DFT results

Formula & System & Functional & Remark & Log10 of the net rate per site in s⁻¹, ignoring competing reactions (250 °C) & Log10 of the net rate per site in s⁻¹, ignoring competing reactions (400 °C) & Log10 of the net rate per site in s⁻¹, ignoring competing reactions (550 °C) \\
\hline
bare W(110) & reaction MoCl5 → MoCl4* + Cl* at a full inhibitor layer of octylphosphonic acid (bound by OctPO3H2 → PC8H18O3* + ½ H2; 5.4 per nm²), 1.48 nm² cell, gas at 10 Pa & transition-state theory on r2SCAN+rVV10 & not checked against measurements; an inhibitor lifts off the surface, over an unknown barrier; each molecule is taken to wait as the bound ion; from a constrained structure, not a true saddle; includes a rearrangement of the surface; the adsorbed precursor is ionized, so this holds only at about one per cell; the inhibitors move aside, over an unknown barrier; the top may be a constrained point on the way into the layer; with estimated vibrations & -9.7 & -6.1 & -5.2 \\